Calculated properties

When Rh2IrPt (P4/mmm) is calculated with r²SCAN (remark: metallic, and in good metals electrons carry most of the heat), the bulk-to-shear modulus ratio is 1.90, the longitudinal wave speed c_L is 5.44 km/s, the S-wave velocity V_S is 3.03 km/s, the v_m is 3.37 km/s, the Debye temperature is 414 K and the minimal lattice thermal conductivity (k_min) is 1.1 W m⁻¹ K⁻¹.